At the BLYP level, Cr₃Si (Pm-3n) shows a unit-cell edge length a of 4.565 Å. Measurements on it find a = 4.558 Å (cubic).